Calculated properties

r²SCAN+rVV10 gives the reaction SiHCl3(g) → SiHCl2* + Cl* (dissociative adsorption; the two halves go to the two atoms of one dimer) at whichever two nearby dimer atoms give the lowest path (bare Ge and bare Ge) on clean Si(001)-2×1, with its top two layers of Ge (2.36 nm² cell) (remark: not checked against measurements) an adsorption energy prior to reaction, negative for binding of -0.41 eV and a reaction energy relative to the separated reactants of -1.62 eV.
HSE06-D3(BJ)//r²SCAN+rVV10 gives the reaction CH4(g) + H* → CH3* + H2(g) (exchange with a surface group; the two bonds swap partners) at a surface C atom at a step's edge on H-terminated 4H-SiC(0001) with bilayer steps (2.62 nm² cell) (remark: not checked against measurements) an adsorption energy prior to reaction, negative for binding of -0.17 eV and an E_rxn (separated products vs. separated reactants) of 1.18 eV.